When Ta₄NbW₁₁ [P4̄m2] is calculated with SG4, the DOS within ~0.4 eV of E_F is 0.466 states/eV per atom. When LaIrAl3 [I4mm] is calculated with r²SCAN+D3(BJ), the formation energy from the elements is -0.73 eV atom⁻¹. When the (100) surface of Y4BiTe3 [I4/mmm] (9.2 Å film) is calculated with MACE-MPA-0 (machine-learned potential), the E_surf is 0.33 J m⁻². When a neutral P vacancy (site 1 of 2) in In₂PSb [P1] (36-atom cell) is calculated with DFT (r2SCAN), the mean outward relaxation of the nearest neighbours around the defect is -0.283 Å and the largest displacement of a host atom is 0.618 Å.